Calculated properties

Ta2WMoP4 in P-6m2; AM05 (remark: doubtful: it includes the strain energy of another functional's geometry); enthalpy of formation: -0.80 eV/atom
Cu5AgO2 in Cm; MACE-MPA-0 (machine-learned potential); enthalpy of formation: -0.21 eV/atom
SrCd2Ga2 in I4/mmm; PBEsol+D3 (remark: doubtful: it includes the strain energy of another functional's geometry); enthalpy of formation: -0.40 eV/atom
AgSnSb in F-43m; DFT (LDA); enthalpy of formation: 0.08 eV/atom
LiCa2PO in P4/mmm; DFT (PBEsol); enthalpy of formation: -1.81 eV/atom
LiCo2IO6 in R3; WC (remark: doubtful: it includes the strain energy of another functional's geometry); enthalpy of formation: -0.89 eV/atom
Ru3Pd3Ge2Si in Amm2; hybrid DFT (HSE06) (remark: doubtful: it includes the strain energy of another functional's geometry); enthalpy of formation: -0.39 eV/atom
BaPt3Si2 in P6/mmm; LAK (remark: doubtful: it includes the strain energy of another functional's geometry); enthalpy of formation: -0.77 eV/atom